Relaxed structures from a DFT study of a Si vacancy near the interface of HfO2 on Si(001)

They can include metastable forms and reference structures, such as a clean host or a free molecule. Learned potentials proposed many of the starting structures, and made any amorphous part.

A periodic cell (H8Hf78O180Si207), relaxed in HSE06:
473
Lattice="10.8885 10.8885 0 -10.8885 10.8885 0 -0.3885 -0.5417 31.6355" pbc="T T T"
O -4.322 9.583 0.126
O 1.361 9.348 0.225
O 1.159 4.058 0.341
Si -3.219 8.358 0.437
Si 5.343 10.435 0.356
Si 0.176 10.465 0.427
O 1.235 15.146 0.379
Si 2.394 2.998 0.551
Si -5.401 10.756 0.585
Si 2.391 13.994 0.575
Si -0.041 5.111 0.667
Si 2.369 8.173 0.744
Si 7.448 13.913 0.749
Si 5.85 15.764 0.742
Si -0.027 16.152 0.684
Si 2.244 19.283 0.727
Si -3.425 14.12 0.797
Si -5.095 15.877 0.921
Si -1.528 9.456 1.735
Si -9.59 12.101 1.687
Si 1.234 12.21 1.69
Si 6.728 11.898 1.768
Si -1.6 3.937 1.933
Si -4.171 6.726 1.901
Si 3.91 9.441 1.939
Si -6.947 9.502 1.893
Si 3.927 4.053 1.958
Si 1.109 6.686 1.988
Si -4.27 12.271 1.976
Si -1.55 14.94 1.969
Si 3.988 14.95 1.963
Si 0.959 17.844 1.998
Si -4.144 17.611 2.147
Si -0.153 2.5 3.124
Si -5.597 8.09 3.216
Si -0.247 8.122 3.233
Si 8.279 10.521 3.208
Si -8.263 10.914 3.238
Si -2.808 10.864 3.175
Si 2.552 10.899 3.195
Si 5.318 13.388 3.21
Si -0.146 13.489 3.178
Si 2.521 16.4 3.238
Si -2.821 5.408 3.302
Si 2.573 5.41 3.302
Si 5.286 8.123 3.325
Si -5.628 13.588 3.35
Si -0.454 19.322 3.316
Si -2.705 16.341 3.438
Si 1.186 3.947 4.525
Si -4.206 9.487 4.521
Si 1.173 9.499 4.535
Si 1.21 14.925 4.526
Si 6.648 14.863 4.54
Si 6.706 9.464 4.615
Si -9.702 9.569 4.576
Si 9.397 12.103 4.565
Si -1.487 12.183 4.593
Si 3.917 12.177 4.622
Si -4.222 14.972 4.647
Si 3.912 17.675 4.612
Si -1.5 6.759 4.663
Si 3.909 6.764 4.664
Si -6.966 12.22 4.681
Si -1.457 17.77 4.757
Si -0.118 5.352 5.926
Si -2.891 8.14 5.943
Si 2.527 8.149 5.944
Si -5.557 10.827 5.933
Si 5.311 10.831 5.949
Si 8.021 13.515 5.899
Si -2.855 13.561 5.947
Si 2.557 13.583 5.93
Si 5.275 16.247 5.909
Si 2.538 19.04 5.932
Si -0.142 -0.032 6.011
Si 2.537 2.686 5.985
Si 5.283 5.41 6.01
Si -0.154 10.829 5.955
Si -0.084 16.296 5.962
Si 7.976 8.134 6.066
Si 1.194 1.337 7.347
Si -1.512 4.01 7.259
Si 3.909 4.04 7.342
Si 1.208 6.739 7.307
Si -4.255 6.753 7.258
Si -6.959 9.491 7.274
Si -1.526 9.477 7.316
Si 3.927 9.476 7.289
Si -4.222 12.197 7.31
Si 1.201 12.213 7.284
Si 6.659 12.197 7.308
Si -1.496 14.943 7.282
Si 3.92 14.924 7.309
Si 1.24 17.658 7.337
Si 6.625 6.767 7.374
Si 9.372 9.498 7.365
Si -2.871 5.4 8.593
Si -5.619 8.105 8.628
Si -8.311 10.846 8.64
Si 2.57 10.854 8.623
Si -0.149 13.579 8.645
Si -0.171 2.698 8.675
Si 2.564 5.409 8.706
Si -0.169 8.103 8.659
Si 5.252 8.128 8.69
Si -2.877 10.839 8.685
Si 8.001 10.853 8.709
Si -5.599 13.551 8.671
Si 5.289 13.56 8.661
Si -2.858 16.288 8.65
Si 2.586 16.29 8.698
Si -0.157 19 8.69
Si -1.518 1.346 10.034
Si 1.184 4.04 10.049
Si -4.222 4.071 9.969
Si -1.534 6.731 10.007
Si -6.935 6.765 10.04
Si -9.659 9.49 9.999
Si -4.278 9.466 10.008
Si 1.219 9.486 9.976
Si 6.608 9.484 10.043
Si -6.985 12.192 10.019
Si -1.507 12.228 10.008
Si 3.901 12.197 10.008
Si -4.222 14.944 9.99
Si 1.197 14.92 10.034
Si -1.52 17.629 10.039
Si 3.93 6.765 10.062
Si -0.121 -0.021 11.342
Si -2.869 2.747 11.349
Si -2.936 8.068 11.347
Si -0.121 10.864 11.33
Si -2.86 13.616 11.348
Si 2.549 2.659 11.392
Si -5.571 5.384 11.375
Si -0.168 5.404 11.407
Si 5.311 5.38 11.383
Si -8.313 8.136 11.368
Si 2.558 8.146 11.373
Si 7.955 8.075 11.366
Si -5.649 10.828 11.378
Si 5.231 10.847 11.391
Si 2.554 13.548 11.391
Si -0.153 16.281 11.409
Si -1.53 9.477 12.568
Si 9.362 9.482 12.584
Si -4.3 12.294 12.618
Si 6.584 12.314 12.623
Si 3.94 4.014 12.715
Si 1.236 6.764 12.722
Si 3.944 14.908 12.71
Si 1.251 17.646 12.719
Si 1.201 1.31 12.789
Si -1.523 4.053 12.792
Si -4.255 6.718 12.797
Si 6.63 6.717 12.801
Si -6.999 9.471 12.787
Si 3.88 9.479 12.788
Si 1.2 12.197 12.783
Si -1.518 14.932 12.787
Si -2.897 10.912 13.795
Si 7.991 10.926 13.793
Si -0.2 8.144 13.95
Si -0.191 19.025 13.948
Si 2.644 5.398 14.076
Si -5.663 8.069 14.133
Si 5.222 8.076 14.129
Si -5.615 13.565 14.117
Si 5.274 13.581 14.124
Si 2.65 16.286 14.081
Si -0.125 2.714 14.155
Si -2.891 5.365 14.199
Si -8.342 10.845 14.188
Si 2.541 10.85 14.19
Si -0.123 13.598 14.156
Si -2.887 16.247 14.195
Si -4.212 9.584 15.139
Si 6.675 9.594 15.132
Si -1.645 1.312 15.282
Si -1.646 12.194 15.28
Si -1.426 6.768 15.393
Si -9.768 9.409 15.42
Si 1.112 9.416 15.421
Si -1.422 17.652 15.393
Si 1.303 4.087 15.493
Si -6.926 12.183 15.548
Si 3.961 12.195 15.541
Si 1.304 14.976 15.493
Si -4.297 4.025 15.591
Si -6.965 6.706 15.615
Si 3.917 6.711 15.606
Si -4.296 14.902 15.579
Si -2.785 8.338 16.425
Si 8.108 8.347 16.413
Si 10.318 10.589 16.547
Si 1.978 7.603 16.626
Si -0.578 10.589 16.556
Si 1.987 18.491 16.635
Si 0.326 5.858 16.689
Si -5.338 10.867 16.736
Si 5.551 10.883 16.724
Si 0.33 16.747 16.696
Si -3.209 13.171 16.751
Si 7.684 13.181 16.754
Si 2.903 2.961 16.865
Si 2.902 13.85 16.866
Si 5.134 5.196 17.073
Si 5.133 16.083 17.096
O -1.726 9.482 17.19
O 9.169 9.483 17.183
O -3.922 7.636 17.306
O 6.968 7.658 17.3
O -4.251 11.991 17.293
O 6.637 12.002 17.29
O 4.025 4.011 17.539
O 4.022 14.896 17.551
H -2.505 2.829 17.945
O 4.995 9.917 17.94
H -2.508 13.713 17.94
O -0.313 0.415 18.006
H 2.176 8.022 18.029
O -5.887 9.896 17.952
O -0.329 11.308 18.014
H 2.195 18.913 18.037
O -0.043 5.412 18.192
O 2.31 13.205 18.238
O -0.039 16.301 18.2
O 2.334 2.334 18.261
O -5.178 5.756 18.52
O 5.719 5.76 18.491
Hf -4.917 7.995 19.016
Hf 5.96 8.018 18.997
Hf -1.699 10.244 19.306
Hf 9.204 10.247 19.3
Hf 0.977 1.405 19.439
O -3.185 8.968 19.378
O 7.703 8.987 19.378
Hf 0.972 12.301 19.439
O 3.897 7.935 19.533
O -9.217 10.315 19.531
O 1.665 10.321 19.52
O -6.975 7.915 19.579
Hf -7.208 10.017 19.709
Hf 3.669 10.037 19.691
O -0.339 2.842 19.764
O -2.327 6.145 19.838
O -0.335 13.741 19.769
O -2.33 17.04 19.823
Hf -0.793 4.86 19.941
O -2.843 11.8 19.888
O 8.062 11.802 19.88
O -6.588 11.976 19.907
O 4.312 11.988 19.925
Hf -0.793 15.757 19.949
O -4.95 13.915 20.026
O 5.96 13.922 20.05
Hf -6.992 14.079 20.16
Hf 3.927 14.096 20.21
O -0.791 8.764 20.282
O -0.797 19.656 20.304
O 2.451 4.582 20.439
Hf -4.077 15.857 20.412
Hf -4.062 4.972 20.466
O 2.479 15.487 20.478
O -5.395 9.776 20.626
O 5.487 9.768 20.597
O -2.407 14.672 20.622
O -2.394 3.783 20.654
O -4.381 7.132 20.733
O 6.501 7.133 20.698
O -0.419 0.393 20.757
O -0.422 11.285 20.759
Hf -4.684 11.846 20.769
Hf 6.226 11.836 20.771
O 2.059 1.998 21.042
O 4.785 5.085 21.003
O 2.073 12.9 21.037
Hf 3.303 6.654 21.087
O 4.81 15.973 21.064
Hf -2.532 18.75 21.141
Hf -2.517 7.864 21.169
Hf 3.349 17.546 21.153
Hf -1.689 2.02 21.374
Hf -1.701 12.912 21.367
O 0.323 5.291 21.517
O 1.498 7.665 21.534
Hf -10.039 9.608 21.463
Hf 0.837 9.595 21.451
O 0.332 16.196 21.518
O -7.946 10.083 21.622
O 2.931 10.099 21.615
O 1.518 18.561 21.572
O -3.209 9.848 21.844
O 7.642 9.896 21.859
O -3.596 12.845 22.195
O 7.308 12.835 22.198
O -6.894 13.812 22.195
O 4.024 13.802 22.232
Hf 1.647 3.834 22.254
O 4.417 7.69 22.265
Hf 1.642 14.735 22.264
O -1.77 6.359 22.417
O -6.466 7.708 22.351
O -1.753 17.27 22.387
O -0.237 2.848 22.547
O -3.997 4.95 22.516
O -0.246 13.749 22.534
O -4.011 15.821 22.46
O -5.68 11.391 22.639
O 5.22 11.385 22.628
Hf 5.692 9.143 22.698
Hf -7.731 11.766 22.743
Hf 3.177 11.793 22.714
O -0.693 8.735 22.817
Hf -5.169 9.153 22.758
O 2.981 5.506 22.863
O 3.026 16.356 22.926
O -0.68 19.662 22.867
Hf 0.137 6.778 22.971
Hf 0.158 17.688 22.982
Hf -5.935 15.468 23.132
O 7.396 7.97 23.2
O -9.797 10.732 23.202
O 1.047 10.671 23.24
Hf 5.001 15.446 23.232
O -3.473 7.968 23.253
O -1.657 11.682 23.368
O 9.223 11.677 23.408
O 2.016 13.183 23.649
O 2.033 2.306 23.673
Hf -2.245 9.778 23.696
Hf 8.613 9.774 23.7
Hf -3.056 6.026 24.037
O 0.854 15.961 24.04
Hf -3.049 16.897 23.971
Hf 0.206 1.52 24.085
O 0.84 5.065 24.053
Hf -4.118 12.374 24.108
Hf 0.194 12.408 24.062
Hf 6.787 12.396 24.118
O 1.597 7.775 24.307
O -4.135 10.377 24.31
O 1.632 18.648 24.342
O 6.677 10.375 24.38
O -5.077 14.109 24.383
O 5.927 14.133 24.408
O -5.164 6.022 24.527
O 5.74 5.983 24.452
O -7.614 10.708 24.529
O 3.257 10.716 24.486
O 4.913 8.652 24.67
O -0.967 6.659 24.835
O -5.902 8.68 24.797
O -0.972 17.539 24.813
O 3.63 4.34 24.927
Hf 2.554 6.055 24.922
Hf 2.6 16.909 24.934
O 3.653 15.163 25.078
Hf 1.609 9.624 25.233
O -2.387 15.32 25.227
O -2.34 4.427 25.266
Hf -9.234 9.6 25.294
O 0.234 13.777 25.527
O 0.295 2.876 25.586
O 5.147 12.228 25.632
O -2.037 9.616 25.692
O 8.835 9.631 25.7
O -5.677 12.167 25.666
O -2.896 12.446 25.748
Hf -0.358 4.817 25.789
O -10.251 11.28 25.757
O 0.693 11.332 25.769
O 7.976 12.412 25.802
Hf -0.393 15.709 25.752
O -3.251 17.975 25.752
O -3.242 7.055 25.863
Hf 4.725 10.299 25.86
Hf 5.652 7.283 25.958
Hf -6.217 10.286 26.026
Hf -5.211 7.302 26.105
Hf -6.451 13.956 26.135
O 3.669 6.848 26.429
Hf 4.382 13.911 26.381
O -7.231 6.85 26.475
O 1.396 16.558 26.525
Hf -1.518 18.653 26.538
O 1.44 5.696 26.561
Hf -1.469 7.787 26.556
O 0.326 8.768 26.7
O 3.005 9.529 26.744
O 0.31 19.573 26.698
O -7.9 9.531 26.813
Hf -3.078 3.303 26.918
O -4.957 4.171 26.923
Hf -3.083 14.176 26.901
O 6.181 9.198 26.985
O -5.009 14.977 27.042
O -4.666 9.248 27.066
Hf 8.006 10.744 27.319
Hf -2.89 10.767 27.313
Hf 0.472 12.732 27.345
O 2.511 13.593 27.333
Hf 0.455 1.786 27.384
O 2.807 2.782 27.368
O -1.098 3.4 27.412
O -1.1 14.29 27.363
O -0.955 6.009 27.52
O -1.006 16.888 27.494
O -1.105 0.517 27.925
O 6.079 6.698 27.892
O -1.066 11.395 27.859
O 4.49 11.171 27.955
O -3.73 12.593 28.036
Hf 2.483 6.727 28.149
O -4.807 6.767 28.133
O -6.451 11.279 28.117
O 7.097 12.555 28.074
Hf 2.332 17.546 28.086
O -1.981 8.896 28.209
O 8.885 8.899 28.183
O -9.51 11.1 28.384
O 1.424 11.118 28.528
Hf -0.04 20.551 28.598
O -3.095 4.332 28.745
Hf -0.102 9.731 28.685
O 3.681 16.168 28.686
O 3.806 5.346 28.785
Hf 3.061 9.945 28.773
O 4.719 13.8 28.791
O -3.021 15.241 28.763
Hf -5.038 4.903 28.896
O -9.214 8.415 28.92
O 0.675 3.016 29.017
Hf -0.638 4.662 29.019
O 4.215 8.274 28.978
Hf 6.206 8.426 28.986
O 1.597 8.474 28.982
Hf -0.757 15.525 29.024
Hf -4.931 15.867 28.993
Hf -7.812 10.004 29.088
O 0.541 13.862 29.094
Hf 2.66 3.647 29.173
O 1.324 5.396 29.194
Hf -4.492 8.523 29.199
O 6.879 10.35 29.186
O -3.866 10.458 29.195
Hf 2.524 14.495 29.159
O 1.214 16.243 29.17
Hf 5.632 12.019 29.288
O -6.433 8.587 29.375
Hf -5.186 12.098 29.361
O -5.859 14.029 29.421
O -3.78 17.793 30.156
O -3.409 7.379 30.532
O -0.643 10.218 30.543
O 4.41 10.658 30.616
O -0.347 20.624 30.569
O -5.49 4.768 30.825
O -8.138 13.329 30.757
O 2.74 13.319 30.772
O -1.065 5.064 30.908
O -8.65 10.344 30.869
O -6.092 11.052 30.859
H 7.301 13.129 30.892
O -1.119 15.991 30.921
H -3.499 13.242 30.991
O 5.395 5.492 31.161
H 2.647 6.991 31.213
H 2.462 18.009 31.217
O 5.72 8.494 31.374
Si 6.323 6.918 31.565
Si -10.007 9.853 31.615

A periodic cell (H8Hf78O180Si207, charge -1, net moment 1 μB), relaxed in HSE06:
473
Lattice="10.8885 10.8885 0 -10.8885 10.8885 0 -0.3885 -0.5417 31.6355" pbc="T T T"
O -4.271 9.68 0.041
Si 1.289 10.438 0.001
O -9.085 9.408 0.119
O 1.231 15.034 0.294
O 1.216 4.162 0.355
Si -3.159 8.473 0.423
Si 2.416 3.068 0.581
Si -5.348 10.837 0.561
Si 2.46 13.974 0.572
Si 0.061 16.129 0.631
Si 0.424 21.039 0.603
Si -0.006 5.206 0.683
Si -8.131 8.193 0.701
Si 2.286 8.428 0.742
Si 5.521 10.74 0.667
Si -4.997 15.983 0.746
Si -4.984 5.009 0.758
Si 7.253 9.042 0.779
Si 7.479 14.087 0.829
Si -3.38 14.185 0.801
Si -9.611 12.149 1.716
Si 1.306 12.19 1.684
Si -1.545 9.525 1.821
O 8.342 9.807 1.819
Si 4.014 4.159 1.922
Si -4.096 6.844 1.918
Si 6.689 6.978 1.919
Si 4.029 15.047 1.936
Si 1.314 17.695 1.885
Si -1.54 4.033 1.98
Si 1.134 6.831 1.956
Si -6.767 9.567 1.969
Si 3.915 9.575 1.954
Si -4.23 12.345 1.963
Si 6.516 12.341 2.034
Si -1.52 15.036 1.951
Si 0.008 19.367 2.839
Si 7.896 10.815 3.097
Si -0.13 13.523 3.119
Si -0.128 2.568 3.16
Si 2.581 5.483 3.248
Si -2.815 10.932 3.214
Si -8.194 10.971 3.217
Si -2.781 5.499 3.335
Si 5.212 8.149 3.309
Si -5.472 8.161 3.305
Si -0.225 8.2 3.259
Si 2.582 10.978 3.259
Si -5.591 13.675 3.323
Si 2.656 16.379 3.269
Si -2.778 16.537 3.266
Si 5.204 13.662 3.39
Si -1.36 17.982 4.409
Si 1.219 4.024 4.517
Si -9.592 9.567 4.493
Si 9.393 12.085 4.477
Si 1.228 14.959 4.499
Si -4.211 4.115 4.628
Si -6.897 6.834 4.637
Si 6.609 9.538 4.593
Si -4.15 9.567 4.614
Si 1.183 9.581 4.567
Si -1.469 12.266 4.587
Si -4.176 15.095 4.576
Si -1.469 6.84 4.702
Si 3.874 6.813 4.668
Si -6.914 12.304 4.654
Si 3.88 12.282 4.702
Si -0.104 16.451 5.79
Si -0.11 -0.043 5.902
Si -0.098 5.402 5.937
Si -8.29 8.205 5.922
Si 8.063 8.229 5.888
Si 8.046 13.529 5.864
Si -2.84 13.67 5.906
Si 2.568 2.745 5.963
Si -5.566 5.459 5.999
Si 5.3 5.472 5.969
Si -2.845 8.208 6.007
Si 2.513 8.2 5.96
Si -5.546 10.909 5.956
Si -0.155 10.906 5.971
Si 5.283 10.9 5.973
Si 2.524 13.665 5.989
Si -1.496 4.031 7.24
Si -1.467 15.07 7.199
Si 1.202 1.357 7.272
Si 3.941 4.097 7.323
Si -4.217 6.839 7.328
Si 1.212 6.79 7.326
Si 6.699 6.854 7.256
Si -6.932 9.549 7.286
Si 3.914 9.532 7.299
Si 9.397 9.541 7.299
Si 6.671 12.247 7.302
Si -4.194 12.291 7.294
Si 1.188 12.279 7.319
Si 3.93 14.992 7.334
Si 1.242 17.708 7.269
Si -1.495 9.553 7.357
Si -0.146 2.715 8.639
Si -2.843 5.426 8.602
Si 5.302 8.174 8.629
Si -8.313 10.897 8.62
Si 2.564 10.903 8.64
Si -0.164 13.681 8.621
Si -2.845 16.365 8.597
Si -0.146 19.046 8.643
Si 2.587 5.452 8.694
Si -5.602 8.182 8.664
Si -0.155 8.152 8.685
Si -2.872 10.917 8.689
Si 8.028 10.889 8.671
Si -5.584 13.612 8.666
Si 5.301 13.605 8.664
Si 2.575 16.358 8.684
Si -1.5 1.377 10.01
Si -4.21 4.108 9.974
Si 1.203 4.066 10.024
Si -6.938 6.819 10.037
Si -1.518 6.766 10.017
Si 3.973 6.813 10.025
Si -9.658 9.53 9.976
Si -4.262 9.538 10.028
Si 1.231 9.531 9.997
Si 6.631 9.525 10.014
Si -6.978 12.24 10.003
Si 3.912 12.239 10.01
Si -1.502 12.309 9.999
Si -4.2 15.013 9.962
Si 1.202 14.979 10.028
Si -1.507 17.681 10.01
Si -0.116 0.011 11.332
Si -2.855 2.771 11.338
Si -2.929 8.108 11.348
Si -0.123 10.921 11.322
Si -2.861 13.675 11.342
Si 2.558 2.696 11.386
Si -5.571 5.423 11.368
Si -0.149 5.425 11.397
Si 5.326 5.424 11.37
Si 7.966 8.115 11.35
Si -8.317 8.182 11.363
Si 2.588 8.177 11.358
Si -5.651 10.881 11.383
Si 5.248 10.876 11.376
Si 2.556 13.592 11.383
Si -0.154 16.33 11.4
Si -1.522 9.519 12.565
Si 9.368 9.515 12.579
Si -4.297 12.345 12.616
Si 6.598 12.338 12.617
Si 3.951 4.052 12.706
Si 1.26 6.787 12.706
Si 3.95 14.941 12.708
Si 1.254 17.684 12.717
Si 1.205 1.343 12.782
Si -1.512 4.077 12.783
Si -4.254 6.752 12.793
Si 6.642 6.754 12.793
Si -7 9.511 12.784
Si 3.899 9.508 12.78
Si 1.206 12.236 12.779
Si -1.512 14.975 12.785
Si -2.901 10.944 13.79
Si 7.994 10.948 13.799
Si -0.189 8.164 13.931
Si -0.192 19.055 13.948
Si 2.65 5.422 14.079
Si -5.669 8.097 14.127
Si 5.228 8.099 14.128
Si -5.616 13.6 14.121
Si 5.277 13.598 14.117
Si 2.651 16.313 14.079
Si -0.123 2.738 14.157
Si -2.887 5.385 14.189
Si -8.346 10.875 14.186
Si 2.547 10.873 14.178
Si -0.125 13.628 14.154
Si -2.886 16.277 14.195
Si -4.217 9.609 15.133
Si 6.681 9.609 15.138
Si -1.642 1.333 15.29
Si -1.647 12.217 15.281
Si -1.417 6.785 15.384
Si -9.77 9.435 15.42
Si 1.121 9.428 15.407
Si -1.417 17.675 15.393
Si 1.306 4.107 15.499
Si -6.929 12.208 15.547
Si 3.968 12.204 15.54
Si 1.31 14.994 15.493
Si -4.292 4.038 15.585
Si -6.963 6.729 15.616
Si 3.925 6.731 15.612
Si -4.293 14.926 15.584
Si -2.794 8.347 16.41
Si 8.104 8.353 16.419
Si -0.576 10.595 16.537
Si 1.983 7.622 16.631
Si 10.315 10.604 16.554
Si 1.986 18.513 16.631
Si 0.325 5.873 16.705
Si -5.348 10.88 16.734
Si 5.549 10.882 16.736
Si 0.334 16.763 16.694
Si -3.215 13.185 16.756
Si 7.678 13.19 16.762
Si 2.898 2.97 16.877
Si 2.904 13.854 16.865
Si 5.133 5.205 17.082
Si 5.134 16.091 17.09
O -1.726 9.484 17.177
O 9.165 9.494 17.189
O -3.922 7.655 17.308
O 6.968 7.653 17.302
O -4.263 12.006 17.291
O 6.633 12.008 17.297
O 4.018 4.026 17.537
O 4.023 14.905 17.537
O -5.899 9.904 17.948
O 4.998 9.904 17.949
H -2.52 13.72 17.95
O -0.318 0.419 18.019
H -2.521 2.838 17.96
H 2.19 8.058 18.029
O -0.311 11.29 18.003
H 2.184 18.94 18.032
O -0.049 5.414 18.206
O 2.326 13.196 18.241
O -0.036 16.305 18.195
O 2.331 2.327 18.267
O -5.172 5.751 18.518
O 5.718 5.756 18.508
Hf -4.922 7.975 19.027
Hf 5.967 7.988 19.015
Hf -1.675 10.207 19.288
Hf 9.206 10.226 19.306
O -3.178 8.946 19.401
O 7.708 8.961 19.386
Hf 0.982 12.276 19.432
Hf 0.984 1.387 19.452
O -9.226 10.289 19.525
O 1.668 10.29 19.526
O -6.99 7.878 19.563
O 3.903 7.888 19.575
Hf -7.226 9.984 19.696
Hf 3.677 9.996 19.703
O -0.336 13.712 19.749
O -0.329 2.823 19.789
O -2.332 17.018 19.831
O -2.336 6.116 19.851
O -2.839 11.745 19.862
O 8.061 11.775 19.9
O -6.587 11.938 19.929
O 4.322 11.945 19.932
Hf -0.8 15.732 19.931
Hf -0.795 4.836 19.957
O -4.947 13.887 20.025
O 5.961 13.885 20.062
Hf -6.973 14.048 20.216
Hf 3.926 14.043 20.23
O -0.796 8.728 20.302
O -0.791 19.627 20.288
Hf -4.081 15.834 20.433
O 2.459 4.549 20.493
Hf -4.071 4.929 20.474
O 2.471 15.439 20.477
O -5.413 9.715 20.607
O 5.486 9.729 20.621
O -2.41 14.643 20.609
O -2.394 3.754 20.679
O -4.387 7.102 20.744
O 6.502 7.109 20.719
O -0.426 11.254 20.738
O -0.41 0.367 20.768
Hf -4.674 11.772 20.757
Hf 6.226 11.775 20.794
O 4.793 5.045 21.045
O 2.069 12.858 21.037
Hf 3.335 6.618 21.148
O -8.817 12.852 21.061
O 4.798 15.929 21.063
Hf 3.32 17.489 21.126
Hf -2.527 7.833 21.169
Hf -2.526 18.728 21.16
Hf -1.707 12.881 21.335
Hf -1.691 1.983 21.401
Hf 0.848 9.564 21.448
O 0.314 5.267 21.537
Hf -10.053 9.559 21.469
O 0.317 16.152 21.508
O 1.505 7.627 21.585
O 2.943 10.043 21.616
O -7.966 10.064 21.622
O 1.505 18.516 21.564
O -3.286 9.847 21.89
O 7.641 9.854 21.858
O -3.596 12.8 22.155
O 7.296 12.787 22.227
O -6.857 13.75 22.239
O 4.016 13.746 22.245
Hf 1.634 3.801 22.28
O -6.495 7.663 22.314
O 4.413 7.663 22.337
Hf 1.621 14.683 22.263
O -1.782 6.343 22.419
O -1.772 17.224 22.401
O -4.021 4.887 22.523
O -0.267 13.698 22.52
O -4.006 15.827 22.476
O -0.235 2.81 22.569
O -5.667 11.336 22.634
O 5.201 11.331 22.665
Hf -7.712 11.738 22.742
Hf -5.208 9.09 22.751
Hf 5.697 9.111 22.769
Hf 3.138 11.72 22.755
O -0.704 19.596 22.824
O 3.028 5.414 22.932
O -0.709 8.731 22.859
O 3.007 16.314 22.918
Hf 0.132 6.754 23.004
Hf 0.131 17.632 22.979
O 7.405 7.944 23.232
O 1.075 10.684 23.167
Hf -5.876 15.394 23.22
Hf 4.968 15.395 23.238
O -3.495 7.942 23.264
O -9.827 10.616 23.272
O -1.705 11.631 23.378
O 9.269 11.623 23.363
O 2.022 2.243 23.673
Hf -2.288 9.728 23.718
Hf 8.626 9.748 23.701
O 1.994 13.146 23.652
O 0.844 5.022 24.049
Hf -3.088 5.983 24.019
Hf 0.168 12.347 24.048
O 0.832 15.906 24.03
Hf -3.07 16.887 24.006
Hf 0.206 1.463 24.098
Hf 6.714 12.337 24.123
Hf -4.118 12.356 24.071
O 1.591 18.598 24.346
O 1.615 7.695 24.355
O -4.253 10.337 24.428
O 6.734 10.328 24.361
O -4.878 14.12 24.361
O -5.201 5.977 24.507
O 5.705 5.988 24.503
O -7.618 10.619 24.5
O 3.235 10.648 24.529
O 5.861 14.078 24.458
O -1 6.619 24.835
O -5.948 8.564 24.756
O 4.954 8.617 24.774
O -0.982 17.507 24.823
Hf 2.608 5.954 24.934
Hf 2.575 16.854 24.929
O 3.653 4.195 25.095
O 3.62 15.12 25.078
O -2.363 4.382 25.194
O -2.374 15.284 25.194
Hf 1.619 9.53 25.308
Hf -9.274 9.554 25.261
O 0.228 13.705 25.519
O 0.233 2.821 25.572
O -5.785 12.222 25.59
O -2.077 9.558 25.702
O 8.888 9.582 25.695
O 0.582 11.211 25.718
O 5.13 12.149 25.697
O -2.919 12.372 25.747
O 7.992 12.391 25.732
Hf -0.413 15.635 25.746
Hf -0.399 4.76 25.761
O -10.199 11.258 25.816
O -3.256 17.912 25.835
O -3.296 6.968 25.866
Hf -6.112 10.26 25.875
Hf 4.639 10.234 26.011
Hf -5.266 7.228 26.116
Hf 5.664 7.256 26.087
Hf -6.566 13.84 26.443
Hf 4.382 13.875 26.389
O 1.389 5.609 26.513
O -7.28 6.79 26.491
O 3.663 6.77 26.485
O 1.368 16.487 26.51
Hf -1.552 7.712 26.572
Hf -1.48 18.624 26.561
O 0.286 8.621 26.723
O -7.855 9.437 26.758
O 2.97 9.417 26.789
Hf -3.133 14.153 26.834
O 0.325 19.571 26.771
Hf -3.126 3.297 26.858
O -4.977 4.217 26.888
O -5.001 15.039 26.885
O -4.713 9.17 27.046
O 6.219 9.207 27
Hf 7.99 10.776 27.242
Hf -2.905 10.75 27.295
Hf 0.462 12.638 27.334
O 2.496 13.54 27.312
O -1.152 14.225 27.328
Hf 0.423 1.763 27.402
O 2.45 2.631 27.377
O -1.146 3.33 27.369
O -1.019 5.933 27.493
O -1.004 16.826 27.497
O -1.125 11.348 27.912
O -1.101 0.402 27.959
O -6.465 11.192 27.952
O -3.825 12.582 27.993
O 7.089 12.606 27.97
Hf 2.282 6.6 28.075
O 6.141 6.726 28.146
O 4.395 11.139 28.071
Hf 2.244 17.457 28.087
O -4.856 6.747 28.161
O 8.857 8.786 28.239
O -2.044 8.855 28.203
O 1.366 11.025 28.343
Hf -0.084 9.639 28.606
O -3.094 4.332 28.728
O 3.638 5.258 28.712
Hf -7.843 9.854 28.723
O -9.546 11.011 28.655
O 4.719 13.828 28.731
O -3.095 15.198 28.717
O 3.63 16.144 28.7
O -6.204 13.822 28.766
Hf -0.157 20.497 28.823
Hf -5.087 4.873 28.891
O 1.657 8.347 28.933
Hf -5.082 15.752 28.863
Hf -0.841 4.579 29.032
Hf -0.829 15.439 29.002
O 1.622 19.238 28.969
O 0.479 2.918 29.123
Hf 6.446 8.523 29.112
Hf 3.039 9.898 29.073
O -3.951 10.452 29.15
O 6.997 10.481 29.072
O 0.508 13.784 29.063
Hf 2.488 14.439 29.141
Hf 2.455 3.583 29.178
O 1.157 5.302 29.153
Hf -4.499 8.496 29.203
O 1.161 16.163 29.163
Hf -5.289 12.029 29.271
Hf 5.642 12.022 29.28
O -6.455 8.62 29.404
O 4.522 8.582 29.384
O -3.364 7.424 30.538
O -0.319 9.764 30.574
O -5.471 4.848 30.823
O -6.23 11.082 30.846
O -8.146 13.313 30.765
O 2.812 13.341 30.762
O -5.428 15.792 30.8
O -0.678 20.647 30.784
O -1.112 5.061 30.931
O 7.291 8.162 30.892
O 2.266 10.333 30.854
O 4.93 10.976 30.857
O -1.08 15.989 30.894
H 7.31 13.157 31.006
H -3.586 13.268 30.968
H -7.805 6.987 31.214
H 2.56 7.259 31.2
